First-principles data

Crystal; Space group; Case; Theory; Surface energy per unit area [J/m^2]
trigonal LaYO3(11-20) surface; P-3m1, trigonal; slab thickness = 5.6 Å; DFT-LDA; 1.46